{"compound": "BaZrTe3", "space_group": "Pnma", "method": "r2SCAN+rVV10", "theoretical lowest direct energy gap with spin–orbit effects [eV]": 0.18}